Computed values

chalcopyrite silver gallium telluride, aluminum replacing silver, sublattice concentration 1/8 | r2SCAN+rVV10 (remark: doubtful) | ΔE_sub 1.32 eV
A15 Mo3Pt (Pm-3n), Li substituting for Mo, 1 in 24 | r2SCAN | ΔE_sub 0.66 eV
La2Te5 (P21/m), selenium replacing tellurium (site 5 of 5), sublattice concentration 1/20 | MACE-MPA-0 (machine-learned potential) (remark: doubtful: it includes the strain energy of another functional's geometry) | ΔE_sub 0.07 eV
Cs2NbBr2I4 (I4/mmm), Bi substituting for Nb, 1 in 4 | r2SCAN | ΔE_sub 0.13 eV
chalcopyrite zinc silicon phosphide, sodium replacing zinc, sublattice concentration 1/8 | GAM | ΔE_sub 1.76 eV
Al2Ru (I4/mmm), antimony replacing aluminum, sublattice concentration 1/32 | rVV10 (remark: doubtful: it includes the strain energy of another functional's geometry) | ΔE_sub 2.35 eV
C15 V2Ta, lead replacing tantalum, sublattice concentration 1/8 | PBEsol | ΔE_sub 1.38 eV
InPt2Ba5 (Fmmm), zinc replacing indium, sublattice concentration 1/4 | r2SCAN | ΔE_sub 1.10 eV
SnZrS2Se2 (P-3m1), aluminum replacing tin, sublattice concentration 1/4 | vdW-DF-cx (remark: doubtful: it includes the strain energy of another functional's geometry) | ΔE_sub -0.93 eV
CdCu2GeS3Te (Cm), lead replacing copper, sublattice concentration 1/8 | HSE06 (remark: doubtful: it includes the strain energy of another functional's geometry) | ΔE_sub 1.75 eV
RuTa2 (P-3m1), platinum replacing ruthenium, sublattice concentration 1/12 | HSE06 | ΔE_sub 0.59 eV
Cr3W13 (Amm2), titanium replacing tungsten (site 2 of 7), sublattice concentration 1/26 | SG4 (remark: doubtful: it includes the strain energy of another functional's geometry) | ΔE_sub -0.71 eV